a-Ga-Zn-O (cation ratio Ga:Zn = 5:1), 10 non-hydroxyl O atoms (those within 4 Å of the defect) at interstitial H (charge -1; as a hydroxyl; nearest metals Ga at 2.3 Å, Ga at 2.3 Å, Zn at 3.0 Å, Ga at 3.0 Å and Ga at 3.1 Å) by DFT (r2SCAN) (remark: not checked against measurements; a learned potential made the glass; the structure isn't a minimum in HSE06; metals trap two of the electrons; without the cell's charged background, about 0.2 eV higher per unit of positive charge) => mean initial-state O 1s binding-energy shift (relative to the same atoms without the defect) -0.17 eV
a-In-Zn-O (cation ratio In:Zn = 2:1), 9 O atoms (those within 4 Å of the defect) at interstitial H (charge -1; as H on metal; nearest metals Zn at 1.7 Å, In at 2.1 Å, In at 3.0 Å, Zn at 3.3 Å and In at 3.9 Å) by DFT (r2SCAN) (remark: not checked against measurements; a learned potential made the glass; usually not the lowest form at this charge; without the cell's charged background, about 0.2 eV higher per unit of positive charge) => mean initial-state O 1s binding-energy shift (relative to the same atoms without the defect) -0.13 eV
a-In-Zn-O (cation ratio In:Zn = 5:1), 10 non-hydroxyl O atoms (those within 4 Å of the defect) at interstitial H (charge -1; as a hydroxyl; nearest metals In at 2.5 Å, In at 2.5 Å, In at 2.6 Å, In at 2.9 Å and In at 2.9 Å) by DFT (r2SCAN) (remark: not checked against measurements; a learned potential made the glass; the structure isn't a minimum in HSE06; it may ionize in a larger cell; metals trap two of the electrons, and in HSE06 such forms are almost never as stable as charge +1; includes a lasting rearrangement of the glass; without the cell's charged background, about 0.2 eV higher per unit of positive charge) => mean initial-state O 1s binding-energy shift (relative to the same atoms without the defect) -0.08 eV
glassy Ga2O3, 17 O atoms (those within 4 Å of the defect) at an O vacancy holding one H (charge -1; as H on metal; the missing O was bonded to 3 Ga; nearest metals Ga at 1.4 Å, Ga at 1.5 Å, Ga at 2.6 Å, Ga at 2.8 Å and Ga at 3.4 Å) by DFT (r2SCAN) (remark: not checked against measurements; a learned potential made the glass; the structure isn't a minimum in HSE06; metals trap two of the electrons; without the cell's charged background, about 0.2 eV higher per unit of positive charge) => mean initial-state O 1s binding-energy shift (relative to the same atoms without the defect) -0.17 eV
a-Al2O3 with Pt(111) top and bottom electrodes, model's 9 O atoms bonded to two Al and one Pt in the amorphous Al2O3 in a stack by PBEsol on r2SCAN geometries (remark: atoms' shifts narrowly missed their lab check; one small model of the interface; the shift's zero is unsure by a few tenths of an eV) => mean initial-state O 1s binding-energy shift (relative to the mean line 3 to 5.5 Å from the metal in the amorphous Al2O3) 0.52 eV, lowest initial-state O 1s binding-energy shift (relative to the mean line 3 to 5.5 Å from the metal in the amorphous Al2O3) 0.16 eV, highest initial-state O 1s binding-energy shift (relative to the mean line 3 to 5.5 Å from the metal in the amorphous Al2O3) 0.89 eV
low-density a-InGaZnO4 model with ρ = 4.75 g·cm⁻³, 10 O atoms (those within 4 Å of the defect) at an O vacancy (charge +2; the missing O was bonded to 2 In and 1 Ga; nearest metals Ga at 2.1 Å, In at 2.3 Å, In at 3.2 Å, In at 3.2 Å and Zn at 4.0 Å) by DFT (r2SCAN) (remark: not checked against measurements; a learned potential made the glass; includes a lasting rearrangement of the glass; without the cell's charged background, about 0.2 eV higher per unit of positive charge) => mean initial-state O 1s binding-energy shift (relative to the same atoms without the defect) 0.18 eV
a-Ga-Zn-O (cation ratio Ga:Zn = 1:2), 12 O atoms (those within 4 Å of the defect) at an O vacancy (charge +2; the missing O was bonded to 3 Zn; nearest metals Zn at 2.1 Å, Zn at 2.7 Å, Zn at 2.7 Å, Ga at 3.2 Å and Zn at 3.3 Å) by DFT (r2SCAN) (remark: not checked against measurements; a learned potential made the glass; includes a lasting rearrangement of the glass; without the cell's charged background, about 0.2 eV higher per unit of positive charge) => mean initial-state O 1s binding-energy shift (relative to the same atoms without the defect) 0.12 eV
amorphous mixed oxide of indium, gallium and zinc in the atomic proportions 1:4:1, 13 non-hydroxyl O atoms (those within 4 Å of the defect) at interstitial H (charge -1; as a hydroxyl; nearest metals Ga at 2.3 Å, Ga at 2.5 Å, Ga at 2.5 Å, Ga at 2.6 Å and Ga at 2.7 Å) by DFT (r2SCAN) (remark: not checked against measurements; a learned potential made the glass; it may ionize in a larger cell; metals trap two of the electrons, and in HSE06 such forms are almost never as stable as charge +1; without the cell's charged background, about 0.2 eV higher per unit of positive charge) => mean initial-state O 1s binding-energy shift (relative to the same atoms without the defect) -0.02 eV
amorphous In-Ga-Zn oxide (In:Ga:Zn = 2:1:1), 15 non-hydroxyl O atoms (those within 4 Å of the defect) at an O vacancy holding two H (charge +2; as one H on metal and a hydroxyl; the missing O was bonded to 1 In, 2 Ga and 1 Zn; nearest metals Ga at 1.7 Å, Zn at 2.0 Å, In at 2.2 Å, Ga at 2.9 Å and In at 3.8 Å) by DFT (r2SCAN) (remark: not checked against measurements; a learned potential made the glass; without the cell's charged background, about 0.2 eV higher per unit of positive charge) => mean initial-state O 1s binding-energy shift (relative to the same atoms without the defect) 0.06 eV
a-In-Ga-O (cation ratio In:Ga = 1:5), 108 O atoms, melt-quench model no. 8, without defects by DFT (r2SCAN) (remark: not checked against measurements; a learned potential made the glass) => mean initial-state O 1s binding-energy shift (of the 50 bonded to 3 Ga, relative to the mean of all) 0.05 eV, mean initial-state O 1s binding-energy shift (of the 4 bonded to 4 Ga, relative to the mean of all) 0.25 eV, mean initial-state O 1s binding-energy shift (of the 6 bonded to 2 In and 1 Ga, relative to the mean of all) -0.50 eV, mean initial-state O 1s binding-energy shift (of the 3 bonded to 2 In and 2 Ga, relative to the mean of all) 0.34 eV, mean initial-state O 1s binding-energy shift (of the 38 bonded to 1 In and 2 Ga, relative to the mean of all) -0.01 eV, mean initial-state O 1s binding-energy shift (of the 3 bonded to 1 In and 3 Ga, relative to the mean of all) -0.11 eV
amorphous In-Ga-Zn oxide (In:Ga:Zn = 10:1:1), 13 O atoms (those within 4 Å of the defect) at an O vacancy (charge 0; the missing O was bonded to 3 In and 1 Ga; nearest metals Ga at 1.7 Å, In at 1.9 Å, In at 2.4 Å, In at 2.9 Å and In at 3.5 Å) by DFT (r2SCAN) (remark: not checked against measurements; a learned potential made the glass) => mean initial-state O 1s binding-energy shift (relative to the same atoms without the defect) 0.02 eV
amorphous mixed oxide of indium, gallium and zinc in the atomic proportions 2:3:1, 20 O atoms (those within 4 Å of the defect) at an O vacancy with one H 4.2 Å away (charge -1; as H on metal; the missing O was bonded to 2 In and 2 Ga; the metals nearest to the vacant site are In at 1.6 Å, Zn at 1.8 Å, Ga at 1.9 Å, Ga at 3.1 Å and Ga at 3.6 Å) by DFT (r2SCAN) (remark: not checked against measurements; a learned potential made the glass; it may ionize in a larger cell; metals trap two of the electrons, and in HSE06 such forms are almost never as stable as charge +1; without the cell's charged background, about 0.2 eV higher per unit of positive charge) => mean initial-state O 1s binding-energy shift (relative to the same atoms without the defect) -0.08 eV
amorphous mixed oxide of indium, gallium and zinc in the atomic proportions 2:1:2, 13 O atoms (those within 4 Å of the defect) at an O vacancy holding one H (charge -1; as H on metal; the missing O was bonded to 1 Ga and 3 Zn; nearest metals Zn at 1.7 Å, Ga at 2.1 Å, Zn at 2.5 Å, Zn at 2.8 Å and In at 2.8 Å) by DFT (r2SCAN) (remark: not checked against measurements; a learned potential made the glass; it may ionize in a larger cell; metals trap two of the electrons, and in HSE06 such forms are almost never as stable as charge +1; without the cell's charged background, about 0.2 eV higher per unit of positive charge) => mean initial-state O 1s binding-energy shift (relative to the same atoms without the defect) -0.01 eV
a-Ga-Zn-O (cation ratio Ga:Zn = 1:5), 12 non-hydroxyl O atoms (those within 4 Å of the defect) at interstitial H (charge +1; as a hydroxyl; nearest metals Zn at 2.3 Å, Zn at 2.3 Å, Zn at 2.4 Å, Zn at 2.6 Å and Zn at 2.9 Å) by DFT (r2SCAN) (remark: not checked against measurements; a learned potential made the glass; without the cell's charged background, about 0.2 eV higher per unit of positive charge) => mean initial-state O 1s binding-energy shift (relative to the same atoms without the defect) 0.16 eV
amorphous In-Ga-Zn oxide (In:Ga:Zn = 2:1:3), 11 O atoms (those within 4 Å of the defect) at an O vacancy (charge +2; the missing O was bonded to 2 In and 2 Zn; nearest metals Zn at 1.8 Å, In at 2.6 Å, Zn at 2.6 Å, In at 2.7 Å and In at 3.4 Å) by DFT (r2SCAN) (remark: not checked against measurements; a learned potential made the glass; includes a lasting rearrangement of the glass; without the cell's charged background, about 0.2 eV higher per unit of positive charge) => mean initial-state O 1s binding-energy shift (relative to the same atoms without the defect) -0.25 eV